Calculated properties

## Al3CuLu2 in Cm, #8
LDA results
mean density of states in a window of roughly ±0.2 eV centred on E_F: 0.625 states/eV per atom

## BaCuZnAs2 in I-4m2
WC results
mean density of states in a window of roughly ±0.2 eV centred on E_F: 0.403 states/eV per atom

## AlB2-type VB2 in P6/mmm, #191
SG4 results
mean density of states in a window of roughly ±0.2 eV centred on E_F: 0.397 states/eV per atom
average Fermi velocity: 4.991 10⁵ m/s

## SrIr2O6 in P-31m, +3.6% shear strain between [11-20] and [1-100]
PBEsol results
mean density of states in a window of roughly ±0.2 eV centred on E_F: 0.901 states/eV per atom
spin polarization around the Fermi energy: 0.47 %
largest on-site spin moment: 0.047 Bohr magnetons
ΔE vs. the undeformed cell: 1.982 meV/atom
tangential stress: 1.285 GPa

## V3ZrB4 in Pmm2, #25, same cell size and shape as ZrTa3B4
GAM results
mean density of states in a window of roughly ±0.2 eV centred on E_F: 0.439 states/eV per atom

## CrHf2N3 in Immm, #71
r2SCAN results
mean density of states in a window of roughly ±0.2 eV centred on E_F: 0.244 states/eV per atom
spin polarization around the Fermi energy: -10.18 %
largest on-site spin moment: 2.686 Bohr magnetons

## Sc2MoB6 in P6/mmm
LDA results
mean density of states in a window of roughly ±0.2 eV centred on E_F: 0.135 states/eV per atom

## Cd4PdSr in F-43m, #216
MS0 results
mean density of states in a window of roughly ±0.2 eV centred on E_F: 0.079 states/eV per atom